Simulation summary

According to rev-vdW-DF2, the PFO adsorbate on Co(0001) has a d(O_ads–Co_surf), shortest of 2.06 angstrom, a d(P_ads–Co_surf), shortest of 2.16 angstrom, a d_O–P of the adsorbed species of 1.54 angstrom and a d_P–F of the adsorbed species of 1.59 angstrom.